First-principles data

Task: estimate the r²SCAN result for F at the Σ5 (310)[001] symmetric tilt grain boundary in bcc Mo (substituting for Mo 1.2 Å from the boundary plane, one solute atom per 0.78 nm²) (remark: this method missed its lab check; the solute relaxes over 1 Å off that site).
Answer: impurity segregation energy with respect to the substitutional position in bulk Mo (negative = attractive) -1.32 eV